Simulation summary

ScAg₂Zn (I4̄m2); r2SCAN; Zn quadrupolar coupling constant C_Q (absolute value) 5.46 MHz; position of the highest-frequency peak in the zinc NQR spectrum 1.64 MHz
ordered CoGa₀.₅Al₀.₅ (P4/mmm); r2SCAN; Ga quadrupolar coupling constant C_Q (absolute value) 1.87 MHz; position of the highest-frequency peak in the gallium NQR spectrum 0.936 MHz; electric field gradient V_zz at Al 0.57 ×10²¹ V/m²; EFG asymmetry (Al) 0.00; Al quadrupolar coupling constant C_Q (absolute value) 2.04 MHz; position of the highest-frequency peak in the aluminum NQR spectrum 0.611 MHz
Y₄Ti₃GeO₁₄ (R3̄m); r2SCAN; Ge quadrupolar coupling constant C_Q (absolute value) 12.2 MHz; position of the highest-frequency peak in the germanium NQR spectrum 2.03 MHz
BaCuMg2Se4 (Cmcm); r2SCAN; Cu quadrupolar coupling constant C_Q (absolute value) 14.4 MHz; position of the highest-frequency peak in the copper NQR spectrum 8.16 MHz; electric field gradient V_zz at Mg 0.52 ×10²¹ V/m²; EFG asymmetry (Mg) 0.20; Mg quadrupolar coupling constant C_Q (absolute value) 2.50 MHz; position of the highest-frequency peak in the magnesium NQR spectrum 0.744 MHz
Rb₃La₃PaS₈ (R3̄m); r2SCAN+rVV10; La quadrupolar coupling constant C_Q (absolute value) 40.5 MHz; position of the highest-frequency peak in the lanthanum NQR spectrum 8.64 MHz
Hf₂Ta₂Ru (I4/mmm); r2SCAN; Ta quadrupolar coupling constant C_Q (absolute value) 1324 MHz; position of the highest-frequency peak in the tantalum NQR spectrum 284 MHz; electric field gradient V_zz at Ru -4.87 ×10²¹ V/m²; EFG asymmetry (Ru) 0.00; Ru quadrupolar coupling constant C_Q (absolute value) 54.2 MHz; position of the highest-frequency peak in the ruthenium NQR spectrum 16.2 MHz
Rb₃LiMn₂Br₈ (P3̄m1); r2SCAN+U+rVV10; Mn quadrupolar coupling constant C_Q (absolute value) 26.5 MHz; position of the highest-frequency peak in the manganese NQR spectrum 7.95 MHz
Ba4BiOTe (Cmcm); r2SCAN+rVV10; O quadrupolar coupling constant C_Q (absolute value) 1.64 MHz; position of the highest-frequency peak in the oxygen NQR spectrum 0.492 MHz; electric field gradient V_zz at Te -4.18 ×10²¹ V/m²; EFG asymmetry (Te) 0.72
SrMgAl (C2/m); r2SCAN; Mg quadrupolar coupling constant C_Q (absolute value) 1.87 MHz; position of the highest-frequency peak in the magnesium NQR spectrum 0.541 MHz; electric field gradient V_zz at Al 0.95 ×10²¹ V/m²; EFG asymmetry (Al) 0.39; Al quadrupolar coupling constant C_Q (absolute value) 3.37 MHz; position of the highest-frequency peak in the aluminum NQR spectrum 0.983 MHz
VCuSn₂ (P4/nmm); r2SCAN; Cu quadrupolar coupling constant C_Q (absolute value) 1.49 MHz; position of the highest-frequency peak in the copper NQR spectrum 0.744 MHz
Np₂ONS (P3m1); r2SCAN; N quadrupolar coupling constant C_Q (absolute value) 0.250 MHz; position of the highest-frequency peak in the nitrogen NQR spectrum 0.188 MHz; electric field gradient V_zz at S 1.25 ×10²¹ V/m²; EFG asymmetry (S) 0.00; S quadrupolar coupling constant C_Q (absolute value) 2.10 MHz; position of the highest-frequency peak in the sulfur NQR spectrum 1.05 MHz
KHf2(AsO4)3 (R-3c); r2SCAN; Hf quadrupolar coupling constant C_Q (absolute value) 246 MHz; position of the highest-frequency peak in the hafnium NQR spectrum 52.8 MHz; electric field gradient V_zz at As 0.62 ×10²¹ V/m²; EFG asymmetry (As) 0.86; As quadrupolar coupling constant C_Q (absolute value) 4.69 MHz; position of the highest-frequency peak in the arsenic NQR spectrum 2.62 MHz
VRuIr₂ (Ama2); r2SCAN; Ru quadrupolar coupling constant C_Q (absolute value) 28.7 MHz; position of the highest-frequency peak in the ruthenium NQR spectrum 8.23 MHz
RbNa₂VO₄ (I4̄2m); r2SCAN; Na quadrupolar coupling constant C_Q (absolute value) 4.69 MHz; position of the highest-frequency peak in the sodium NQR spectrum 2.35 MHz; electric field gradient V_zz at V -0.48 ×10²¹ V/m²; EFG asymmetry (V) 0.00; V quadrupolar coupling constant C_Q (absolute value) 0.609 MHz; position of the highest-frequency peak in the vanadium NQR spectrum 0.131 MHz
CrPd₅Cu₂ (Pbam); r2SCAN; Cu quadrupolar coupling constant C_Q (absolute value) 4.87 MHz; position of the highest-frequency peak in the copper NQR spectrum 2.58 MHz
SrAs₂P (C2/m); r2SCAN; As quadrupolar coupling constant C_Q (absolute value) 236 MHz; position of the highest-frequency peak in the arsenic NQR spectrum 124 MHz; electric field gradient V_zz at P -8.76 ×10²¹ V/m²; EFG asymmetry (P) 0.01
TaVNi (Imma); r2SCAN; V quadrupolar coupling constant C_Q (absolute value) 2.93 MHz; position of the highest-frequency peak in the vanadium NQR spectrum 0.607 MHz; electric field gradient V_zz at Ni -3.06 ×10²¹ V/m²; EFG asymmetry (Ni) 0.43; Ni quadrupolar coupling constant C_Q (absolute value) 12.0 MHz; position of the highest-frequency peak in the nickel NQR spectrum 6.18 MHz
Sc₃PtGaAl₂Ge₂ (Amm2); r2SCAN; Al quadrupolar coupling constant C_Q (absolute value) 6.92 MHz; position of the highest-frequency peak in the aluminum NQR spectrum 1.98 MHz; electric field gradient V_zz at Ge -7.77 ×10²¹ V/m²; EFG asymmetry (Ge) 0.51; Ge quadrupolar coupling constant C_Q (absolute value) 36.8 MHz; position of the highest-frequency peak in the germanium NQR spectrum 6.00 MHz
CaMg(HAsO₄)₂·2H₂O (P1̄); r2SCAN+rVV10; Mg quadrupolar coupling constant C_Q (absolute value) 4.87 MHz; position of the highest-frequency peak in the magnesium NQR spectrum 1.41 MHz
SrCa₂Pd₉ (R3̄m); r2SCAN; Ca quadrupolar coupling constant C_Q (absolute value) 0.561 MHz; position of the highest-frequency peak in the calcium NQR spectrum 0.120 MHz
Cs₂Ba₂US₆ (C2/m); r2SCAN+rVV10; Ba quadrupolar coupling constant C_Q (absolute value) 46.5 MHz; position of the highest-frequency peak in the barium NQR spectrum 23.7 MHz; electric field gradient V_zz at U 4.51 ×10²¹ V/m²; EFG asymmetry (U) 0.01
Na₂SrThS₄ (P2/m); r2SCAN+rVV10; Th quadrupolar coupling constant C_Q (absolute value) 1379 MHz; position of the highest-frequency peak in the thorium NQR spectrum 370 MHz
BaGaBi (P6₃mc); r2SCAN+rVV10; Ga quadrupolar coupling constant C_Q (absolute value) 9.59 MHz; position of the highest-frequency peak in the gallium NQR spectrum 4.80 MHz; electric field gradient V_zz at Bi -18.1 ×10²¹ V/m²; EFG asymmetry (Bi) 0.00; Bi quadrupolar coupling constant C_Q (absolute value) 184 MHz; position of the highest-frequency peak in the bismuth NQR spectrum 30.7 MHz
MoNi₉Zn₂ (P4/mmm); r2SCAN; Zn quadrupolar coupling constant C_Q (absolute value) 0.943 MHz; position of the highest-frequency peak in the zinc NQR spectrum 0.283 MHz
C₆H₁₄N₈NiO₂ (P2₁/c); r2SCAN+rVV10; O quadrupolar coupling constant C_Q (absolute value) 13.0 MHz; position of the highest-frequency peak in the oxygen NQR spectrum 3.60 MHz
Ti₂MnGa (P4/mmm); r2SCAN; Mn quadrupolar coupling constant C_Q (absolute value) 24.2 MHz; position of the highest-frequency peak in the manganese NQR spectrum 7.25 MHz; electric field gradient V_zz at Ga -2.00 ×10²¹ V/m²; EFG asymmetry (Ga) 0.00; Ga quadrupolar coupling constant C_Q (absolute value) 8.27 MHz; position of the highest-frequency peak in the gallium NQR spectrum 4.13 MHz
BaCaPd (Pmma); r2SCAN+rVV10; Ca quadrupolar coupling constant C_Q (absolute value) 2.35 MHz; position of the highest-frequency peak in the calcium NQR spectrum 0.492 MHz; electric field gradient V_zz at Pd 3.48 ×10²¹ V/m²; EFG asymmetry (Pd) 0.92; Pd quadrupolar coupling constant C_Q (absolute value) 55.5 MHz; position of the highest-frequency peak in the palladium NQR spectrum 14.9 MHz
ZrNiAs2 (P4/nmm); r2SCAN; Ni quadrupolar coupling constant C_Q (absolute value) 10.9 MHz; position of the highest-frequency peak in the nickel NQR spectrum 5.45 MHz
1T-ZrS₂; r2SCAN+rVV10; S quadrupolar coupling constant C_Q (absolute value) 0.148 MHz; position of the highest-frequency peak in the sulfur NQR spectrum 0.074 MHz
SrPdCuAs₂ (P4/nmm); r2SCAN; Cu quadrupolar coupling constant C_Q (absolute value) 2.61 MHz; position of the highest-frequency peak in the copper NQR spectrum 1.30 MHz
Cr2N (P2/c); r2SCAN; N quadrupolar coupling constant C_Q (absolute value) 0.321 MHz; position of the highest-frequency peak in the nitrogen NQR spectrum 0.280 MHz
BiNiIO₆ (P3̄1c); r2SCAN; Ni quadrupolar coupling constant C_Q (absolute value) 1.76 MHz; position of the highest-frequency peak in the nickel NQR spectrum 0.878 MHz; electric field gradient V_zz at I 2.23 ×10²¹ V/m²; EFG asymmetry (I) 0.00; I quadrupolar coupling constant C_Q (absolute value) 37.0 MHz; position of the highest-frequency peak in the iodine NQR spectrum 11.1 MHz